Computed values

Q: What does r2SCAN+U give for ZnVO3 (space group C2/c, No. 15)?
A: The net magnetic moment μ is 0.20 Bohr magnetons per atom.